Simulation summary

Zr3TaSe8 (space group R-3m) by r2SCAN+rVV10 -> mean discharge potential against lithium with a lower cut-off of 0.05 V 1.07 V, Li storage capacity down to 0.05 V 395 mAh/g, volume expansion on discharge to 0.05 V vs. Li metal 70 %
LaSb₃Te₆ (space group P2₁/m) by r2SCAN+rVV10 -> enthalpy of formation -0.5 eV atom⁻¹
In₂SnTe (space group I-42d) by HSE06 -> calculated direct gap Eg^dir 0.23 eV, ρ 5.41 g/cm³, E_hull (compound itself excluded from the hull) 16 meV/atom
Dy₄HgNi(111) slab (space group F-43m), nonmagnetic calculation by r²SCAN -> γ_surf 1.1 J m⁻²
SrEr2S4 (space group Pnma) by HSE06 -> ρ 5.44 g/cm³, E_hull (compound itself excluded from the hull) -37 meV/atom; vs experimental value: density 5.47 g/cm³ (CaFe2O4 type, X-ray density)
Al₃Hf₂Ta₂(10-12) slab (space group P6/mmm) by r²SCAN -> γ_surf 2.4 J m⁻²
Ag₂BeGeS₄ (space group I-4) by r²SCAN -> volume 20 Å³ per atom
La₃Mg₄Rh₄ (space group Immm) by r²SCAN -> net magnetization 0.0 μB/atom